DFT results

According to DFT-r2SCAN, Si on Hf's site next to interstitial H in HfZrO4 (Pc) (polar orthorhombic phase, Hf and Zr in alternate (001) planes, charge -1, atom: O with 1 Hf at 2.07 Å and 2 Zr at 2.07 to 2.15 Å, 2.2 Å from the defect) has a ground-state q_Bader(O) of -1.30 e and a shift in the QTAIM atomic charge of O from its value in the defect-free crystal of 0.04 e.

According to r2SCAN+SOC, Zr2Au (I4/mmm) (at the r2SCAN equilibrium geometry) (remark: the lattice has imaginary phonons at 295 K in one or more functionals) has a ρ₀λ product along a (constant mean free path approximation) of 19.8 ×10⁻¹⁶ Ω m², a (ρ₀λ)_c, constant mean free path of 21.4 ×10⁻¹⁶ Ω m² and a ρ0λ from the directionally averaged conductivity in the constant-mean-free-path approximation of 20.3 ×10⁻¹⁶ Ω m².

At the PBEsol ΔSCF on r2SCAN+rVV10 geometries level, an O atom (bonded to 2 H, and to Ga of the surface; donating an H bond to O) of intact adsorbed H2O on amorphous InGaZnO4 surface at a coverage of 6.9 OH per nm² (adsorbate coverage of 0.86 per nm²) (remark: its lab check passed, but had no case like this; one small patch, and a learned potential made the glass; the surface is metastable, as it has a lower form) shows an O 1s core-electron binding energy (CEBE) from the adsorbate-free substrate's vacuum level on a scale anchored to one measured line of 537.56 eV and a ΔBE(O 1s) vs. the substrate peak of 2.92 eV.

At the HSE06 on r2SCAN geometries level, an O atom (bonded to 4 Ga; 2.63 Å from the defect) at interstitial H (charge -1; as H on metal; nearest metals Ga at 1.6 Å, Ga at 2.4 Å, Ga at 2.6 Å, Ga at 2.9 Å and Ga at 2.9 Å) in glassy Ga2O3 (remark: such values missed their lab check; a learned potential made the glass; the structure isn't a minimum in HSE06; usually not the lowest form at this charge; the sign means little, as η is near 1) shows an electric quadrupole coupling constant C_Q of the O-17 nucleus of -3.01 MHz.

At the r2SCAN-D4//ωB97X-D3(BJ) level, the reaction GaCl2I(g) + e⁻ → GaClI(g) + Cl⁻(g) (remark: not checked against measurements) shows a thermodynamic threshold (T = 0 K) of 0.41 eV.

According to r2SCAN+rVV10, wurtzite AlN doped with 33.3% Sc on the cation sites ((0001) epitaxial film, -3% biaxial strain, alloy modeled by one Al32Sc16N48 SQS) (remark: not checked against measurements) has a stiffened longitudinal acoustic velocity along c of 9.53 km/s.

At the PBEsol on r2SCAN+rVV10 geometries level, clean Ru(0001) shows an electron work function of 5.17 eV.

At the DFT-r2SCAN level, an In atom (neighbours O at 2.13, 2.13, 2.14 and 2.24 Å; nearest metal Zn at 2.81 Å; 2.28 Å from the defect) with the most spin in its sphere at an O vacancy holding one H (charge 0; as H on metal; the missing O was bonded to 2 In and 1 Zn; nearest metals In at 2.3 Å, Zn at 2.5 Å, Zn at 2.6 Å, In at 2.7 Å and In at 2.8 Å) in amorphous In-Zn oxide (In:Zn = 1:5) (remark: not checked against measurements; a learned potential made the glass; the structure isn't a minimum in HSE06; this method's Ga and In couplings were 30 to 70% too small in two measured radicals; the isotropic part lacks core polarization; this form is never the stable one in HSE06) shows an isotropic ¹¹⁵In HFCC of 2365 MHz, a ¹¹⁵In A-tensor principal value (smallest by absolute value) of 2271 MHz, a ¹¹⁵In A-tensor principal value (middle by absolute value) of 2273 MHz and a strongest principal hyperfine coupling to the indium-115 nucleus of 2550 MHz.

At the PBE0-D3(BJ) level, the gas-phase reaction GeCl3(acac) → GeCl2(acac) + Cl (acac: acetylacetonato) shows a bond dissociation enthalpy at 298 K of 329.3 kJ mol⁻¹ and a molar reaction entropy Δ_rS_m at 298 K and 1 bar of 141 J/(mol K).

At the DFT-r2SCAN level, the V_Si–O_i pair in c-silicon (most stable geometry for each charge state) shows a relaxation volume in charge state +1 with the Fermi level at the valence band maximum of -4.8 Å³, a relaxation volume at charge +1, Fermi level at the bottom of the conduction band of -7.7 Å³, a minimum dE_f/dε over defect orientations for biaxial tensile strain in the (001) plane, q = +1, EF at the VBM of -16 meV/%, a biaxial strain coefficient of the defect formation energy ((001) plane, tensile positive), highest value over all orientations, charge state +1, Fermi energy at the valence-band edge of 142 meV/%, a strain derivative of the defect formation energy for uniaxial stress along [110] (tensile strain positive), charge state +1, EF at the VBM, minimum over defect orientations of -7 meV/% and a maximum strain derivative of the defect formation energy over orientations, uniaxial tension along [110], charge state +1, Fermi level at the VBM of 122 meV/%.

At the optB88-vdW//rev-vdW-DF2 level, an adlayer of EtCp on Al/Ir-terminated IrAl(110) (simulation cell of 1.02 nm² in the surface plane) (remark: not checked against measurements) shows an average formation energy per adsorbate at a coverage of 1.0 nm⁻², relative to gas-phase CH4 and H2 of 5.75 eV, an average formation energy per adsorbate at a coverage of 2.0 nm⁻², relative to gas-phase CH4 and H2 of 5.66 eV, an average formation energy per adsorbate at a coverage of 2.9 nm⁻², relative to gas-phase CH4 and H2 of 5.99 eV and an average formation energy per adsorbate at a coverage of 3.9 nm⁻², relative to gas-phase CH4 and H2 of 6.21 eV.

According to r2SCAN + Boltzmann transport with a constant mean free path, CaPtSi (Pnma) (after r2SCAN structural relaxation, unit cell with b < a < c) (remark: this method missed its lab check; a component's sign depends on the scattering that is assumed; the bands' parts of the mean Hall coefficient nearly cancel, so unequal scattering could change even its sign) has an ordinary low-field Hall coefficient RH for B ∥ a at 295 K (negative for electrons) of 3.19 ×10⁻¹⁰ m³/C, an ordinary low-field Hall coefficient RH for B ∥ b at 295 K (negative for electrons) of -1.46 ×10⁻¹⁰ m³/C, a low-field ordinary RH (295 K, H ∥ c) of -1.67 ×10⁻¹⁰ m³/C and an ordinary RH at 295 K (low-field limit, directional average, negative if electron-like) of 0.023 ×10⁻¹⁰ m³/C.